Q: What does DFT-r2SCAN give for ZrPt in Pnma?
A: The ħω_p (intraband, unscreened) is 3.47 eV, the smallest eigenvalue of the unscreened plasma frequency tensor is 3.05 eV, the energy of the lowest-lying plasmon is 13.73 eV, the solar absorptance αs (opaque) is 47 %, the T_lum (film thickness 10 nm) is 24 % and the width of the energy range where the principal components of Re ε differ in sign is 0.00 eV.

Q: What does DFT-r2SCAN give for ZrCu6Si2 in P4/mmm?
A: The ħω_p (intraband, unscreened) is 5.10 eV, the smallest eigenvalue of the unscreened plasma frequency tensor is 4.90 eV, the energy of the lowest-lying plasmon is 16.90 eV, the localised surface plasmon Q factor (−ε1/ε2) for 633 nm light is 0.30, the solar absorptance αs (opaque) is 36 % and the T_lum (film thickness 10 nm) is 31 %.

Q: What does DFT-r2SCAN give for Cu5Zn4Ga in P4/mmm?
A: The ħω_p (intraband, unscreened) is 8.63 eV, the smallest eigenvalue of the unscreened plasma frequency tensor is 8.09 eV, the energy of the lowest-lying plasmon is 13.70 eV, the localised surface plasmon Q factor (−ε1/ε2) for 633 nm light is 0.94, the solar absorptance αs (opaque) is 22 % and the T_lum (film thickness 10 nm) is 33 %.

Task: estimate the DFT-r2SCAN result for VWMo4 in Cmmm.
Answer: ħω_p (intraband, unscreened) 7.23 eV, smallest eigenvalue of the unscreened plasma frequency tensor 7.05 eV, energy of the lowest-lying plasmon 11.07 eV, localised surface plasmon Q factor (−ε1/ε2) for 633 nm light 0.01, solar absorptance αs (opaque) 35 % and T_lum (film thickness 10 nm) 16 %

Q: What does r²SCAN+rVV10 give for NiAs-type scandium monotelluride?
A: The ħω_p (intraband, unscreened) is 3.19 eV, the smallest eigenvalue of the unscreened plasma frequency tensor is 2.76 eV, the energy of the lowest-lying plasmon is 7.66 eV, the solar absorptance αs (opaque) is 58 %, the T_lum (film thickness 10 nm) is 63 % and the width of the energy range where the principal components of Re ε differ in sign is 0.00 eV.

Task: estimate the DFT-r2SCAN result for MoRhIr2 in Amm2.
Answer: ħω_p (intraband, unscreened) 4.95 eV, smallest eigenvalue of the unscreened plasma frequency tensor 4.71 eV, solar absorptance αs (opaque) 35 %, T_lum (film thickness 10 nm) 8 %, width of the energy range where the principal components of Re ε differ in sign 0.00 eV and mean ε2 over 800–2500 nm (interband only, no Drude term) 52

Q: What does DFT-r2SCAN give for Sc2ZnB2 in Cmmm?
A: The ħω_p (intraband, unscreened) is 4.91 eV, the smallest eigenvalue of the unscreened plasma frequency tensor is 4.30 eV, the energy of the lowest-lying plasmon is 17.27 eV, the solar absorptance αs (opaque) is 49 %, the T_lum (film thickness 10 nm) is 39 % and the width of the energy range where the principal components of Re ε differ in sign is 0.00 eV.

Task: estimate the r²SCAN+rVV10 result for La5Sb4Te in Immm.
Answer: ħω_p (intraband, unscreened) 2.73 eV, smallest eigenvalue of the unscreened plasma frequency tensor 2.59 eV, energy of the lowest-lying plasmon 0.80 eV, interband absorption edge 1.16 eV, transparency window width above the plasmon energy 0.36 eV and solar absorptance αs (opaque) 64 %